First-principles data

## Ga<sub>5</sub>Rh<sub>3</sub> (P-1, no. 2)
DFT-r2SCAN results
elastic constant C<sub>11</sub>: 253 GPa
elastic constant C<sub>12</sub>: 104 GPa
elastic constant C<sub>13</sub>: 91.9 GPa
elastic constant C<sub>22</sub>: 231 GPa
elastic constant C<sub>23</sub>: 120 GPa
elastic constant C<sub>33</sub>: 260 GPa